We ran HSE06 on r2SCAN geometries on O on S's site at the Zn core of the 30° Shockley partial in ZnS in F-43m (Burgers vector 1/6⟨112⟩, line along ⟨110⟩, glide plane (111), core structure: glide set, unreconstructed, one defect per 15.2 Å of line) (remark: the same calculation in r2SCAN missed its lab check in Si) and found that its defect–dislocation binding energy for q = 0, positive for attraction is 0.31 eV. When the recoil ejection of Ru from the surface of initially bare Ru(0001), then modified (added O: 7.9 per nm²) (kick along the outward normal to the Ru atom, which has 9 Ru-Ru and 2 Ru-O bonds to the surface and lies 1.16 Å below the highest atom, 0.76 nm² cell at 0 K) is calculated with r2SCAN meta-GGA, the mean length of the Ru-Ru bonds anchoring it to the surface, before the kick is 2.69 Å, the mean Ru-O bond length between it and the substrate before the kick is 2.00 Å, the pre-recoil Bader charge Q_B of the Ru that receives the kick is 0.47 e, the mean partial charge from Bader analysis on the oxygen attached to it before momentum transfer is -0.79 e and the mean partial charge from Bader analysis on the ruthenium attached to it before momentum transfer is 0.23 e. We ran r2SCAN+rVV10 on a loss peak (mostly the O-H stretch of OH bonded to two Hf) in the infrared difference spectrum (after less before, reacting groups only, field normal to the surface, 20 cm-1 line width) of the step O-H* + HfCl4 → O-HfCl3* + HCl on OH-terminated amorphous HfO₂ (6.7 OH nm⁻²) (computational cell 1.2 nm² in area) (remark: such values missed their lab check in r2SCAN+rVV10; one small patch, and a learned potential made the glass; the product may have lower forms) and found that its vibrational frequency in the harmonic approximation is 3816 cm-1. When gaseous SiCl3(NHtBu) (name: (tert-butylamino)trichlorosilane) is calculated with binary-encounter-Bethe (BEB) theory on Hartree-Fock orbitals with an ωB97M-V threshold (remark: this method missed its lab check), the maximum of the total ionization cross section σ_ion(E) for electron collisions is 23.5 Å². We ran HSE06 hybrid DFT on As_Al in ordered Ga₀.₂₅Al₀.₇₅P in P4̄3m (ordered phase of the alloy) and found that its zero-phonon line energy E_ZPL for capture of an electron by the defect with charge +2 is 1.32 eV, its d_FC (electron capture, initial charge state +2) is 0.23 eV, its average vibrational quantum for electron capture by a centre of charge +2 is 42 meV, its lower bound on the HR factor for electron capture at charge +2 is 5.5, its configuration-coordinate crossing-point barrier for electron capture by the +2 charge state is 1.25 eV and its photoluminescence peak energy for radiative recombination of a conduction-band electron with the defect in charge state +2 is 1.08 eV. We ran HSE06 hybrid DFT on In on Al's site in alpha-Al2O3 in R-3c (in its lowest form at each charge) (remark: not checked against measurements) and found that its ΔV_rel (q = +1, E_F = E_V) is 11.2 Å^3 and its defect relaxation volume in charge state +1 at E_F = E_CBM is 19.4 Å^3. When monoclinic (P21/c) ZrO₂ with S on 1.56% of the anion sites (Zr₃₂O₆₃S supercell, zero stress) is calculated with DFT-LDA, the orientationally averaged static dielectric constant, clamped cell is 20.3, the lowest principal clamped static permittivity ε^S is 16.5, the median principal value of the static relative permittivity tensor, constant strain is 21.0 and the ε_max^S (static, largest principal value) is 23.4. When Hᵢ-O_N in β-silicon nitride (N site with 3 Si ligands, mean bond length 1.74 Å, net spin moment 1 μB when the charge is -1 and 0 μB when it is -2, metastable geometry at charge -1) is calculated with r2SCAN + one-dimensional multiphonon theory with HSE06 coupling (remark: one charge is never the lowest (negative U); it has rearranged away from the named sites; the pair isn't bound at some charges; one vibration describes it poorly; such values missed their lab check badly, and real capture can be far faster), the direct non-radiative multiphonon capture cross-section for electrons at 300 K, defect initially in charge state -1 is 1.7e-17 cm².